Computed values

O vacancy in the vicinity of the a-SiO₂/a-HfO₂ interface (model no. 2), 1.0 Å into the amorphous HfO2 from interface 1; TASK (remark: one site in one model; shallow levels aren't counted; a lower structure may be missing); stable charge with the Fermi level at the VBM of amorphous HfO2 2 e; stable charge with the Fermi level at the CBM of amorphous HfO2 0.00 e
V_O–H complex near the a-HfO₂/a-Al₂O₃ interface, 5.5 Å into the amorphous HfO2 from interface 1; TASK (remark: one site in one model; shallow levels aren't counted; the passivant doesn't stay bonded at the defect; includes a wider rearrangement of the stack); stable charge with the Fermi level at the VBM of amorphous HfO2 3 e; stable charge with the Fermi level at the CBM of amorphous HfO2 1 e